Compound	Space group	Method	Volume [Å3/atom]
ordered YSc1.5In1.5N4	Pmm2, #25	PET-OMat-S (machine-learned potential)	13